PBEsol gives triclinic SnMg2GeAsP3 (P1, #1) an atomic volume of 24 Å^3/atom.

PET-MAD-S 1.6+D3(BJ) (machine-learned potential) predicts that ZnMoN2 (P63/mmc) (+1.5% biaxial strain in the (10-10) plane, other dimensions held) has a strain energy per atom of 8.627 meV/atom and an average in-plane stress (tensile positive) of 9.353 GPa.

r²SCAN gives cubic Mg2GeSe4 (Fd-3m, #227) (under an applied pressure of 3 GPa) (remark: without LO-TO splitting) a maximum zone-center phonon frequency (no LO-TO splitting) of 341 cm^-1.

HSE06 gives cubic FeV3 (Pm-3n, #223) an atomic volume of 12 Å^3/atom.

PBEsol gives half-Heusler NiYSb ((001) in-plane biaxial strain of -3.6%) (remark: without LO-TO splitting) a maximum zone-center phonon frequency (no LO-TO splitting) of 232 cm^-1.

GFN1-xTB (tight binding) predicts that tetragonal Ag4NaBr5 (I4/mmm, #139) has an elastic stiffness constant C33 of 84.26 GPa, an elastic stiffness constant C44 of 5.88 GPa, a ν_VRH of 0.398, an isotropic aggregate VP of 3.293 km s⁻¹, a polycrystalline transverse sound velocity of 1.354 km s⁻¹ and a Debye temperature (elastic) of 156.3 K.

mBEEF gives orthorhombic NiScMg (Cmcm, #63) (remark: doubtful: it includes the strain energy of another functional's geometry) an E_form of -0.3 eV/atom.

r²SCAN gives YNaO2 (R-3m) (on the lattice of YCuO2) a calculated lowest direct bandgap of 2.422 eV.

HISS gives Pd3AgCu2 (P-3m1) an atomic volume of 15 Å^3/atom.

MACE-MPA-0 (machine-learned potential) predicts that trigonal Cd6S3Se2Te (P3m1, #156) has a lowest ω_opt(Γ) (< 0 if imaginary) of 21.26 cm^-1.

HSE06 gives tetragonal ZnNi2Sc3 (P4/mmm, #123) ((100) in-plane biaxial strain of +2.4%) (remark: without LO-TO splitting) a maximum zone-center phonon frequency (no LO-TO splitting) of 257 cm^-1.

vdW-DF2 gives monoclinic CdPbSSe (C2/m, #12) an E_form of -0.6 eV/atom.

PBEsol gives orthorhombic Bi2CdBa2 (Cmc2_1, #36) a lowest ω_opt(Γ) (< 0 if imaginary) of 38.95 cm^-1.

r2SCAN+D4 predicts that rhombohedral Rb3TeO3F3 (R3, #146) has a static dielectric constant of 7.

PBEsol gives monoclinic ordered FeAl0.5Ga1.5 (C2, #5) (remark: doubtful) an atomic volume of 13 Å^3/atom.

PBEsol gives tetragonal Cu2NaPSe4 (I-42m, #121) a calculated band gap of 0.7 eV.

r²SCAN predicts that tetragonal B3N2As (I-4m2, #119) (under an applied pressure of 2.5 GPa) (remark: without LO-TO splitting) has a maximum zone-center phonon frequency (no LO-TO splitting) of 1017 cm^-1.

r2SCAN+SOC predicts that orthorhombic Al4CuPtY2 (Amm2, #38) has an E_form of -0.8 eV/atom.

PET-OMAD-S (machine-learned potential) predicts that trigonal SnCdPbS3 (P3m1, #156) has an atomic volume of 23 Å^3/atom.

r²SCAN gives trigonal Sn2HfO6 (P-31m, #162) an E_form of -2.4 eV/atom.

PBEsol gives tetragonal ScBaGeF (P4/nmm, #129) (remark: without LO-TO splitting) a maximum zone-center phonon frequency (no LO-TO splitting) of 250 cm^-1.

r²SCAN predicts that tetragonal Ga2Rh3V (P4/mmm, #123) (remark: without LO-TO splitting) has a maximum zone-center phonon frequency (no LO-TO splitting) of 295 cm^-1.

SevenNet-0 (machine-learned potential) predicts that Cd5SeTe4 (R-3m) has an atomic volume of 28 Å^3/atom.

PET-MAD-S 1.6 (machine-learned potential) predicts that rhombohedral ZnPb3S3Te (R3m, #160) has an atomic volume of 29 Å^3/atom.